Simulation summary

Calculations on HfZrTi2O8 (P2) with PET-OMat-S (machine-learned potential) yield a formation energy referenced to the P2/c phases of ZrTiO4 and HfTiO4 of 0.119 meV atom⁻¹.